Computed values

| Compound | Symmetry | System | Method | Remark | ²⁷Al isotropic hyperfine coupling constant [MHz] | b(²⁷Al) = (A∥ − A_iso)/2 [MHz] |
|---|---|---|---|---|---|---|
| theta-Al2O3 | C2/m | pair made of nitrogen on the oxygen site and an aluminum-site vacancy, charge +1, spin 1/2, on the Al site with 4 O at a mean 1.77 Å and the O site with 3 Al at a mean 1.83 Å, about C1 symmetry, nucleus: Al with 6 O at 1.85 to 2.00 Å, part of the defect, 2.73 Å from the atom with the most spin | r2SCAN on HSE06 geometries | the isotropic part lacks core polarization | -0.01 | 0.75 |